Calculations on a Ga atom (bonded to 4 O; 2.27 Å from the defect) at interstitial H (charge -1; as a hydroxyl; nearest metals Ga at 2.3 Å, Ga at 2.4 Å, Ga at 2.7 Å, Zn at 2.7 Å and Zn at 2.7 Å) in amorphous InGaZnO4 with LAK on r²SCAN geometries (remark: such values missed their lab check; a learned potential made the glass; the structure isn't a minimum in HSE06; it may ionize in a larger cell; metals trap two of the electrons, and in HSE06 such forms are almost never as stable as charge +1; includes a lasting rearrangement of the glass) yield a C_Q(⁷¹Ga) of -10.9 MHz.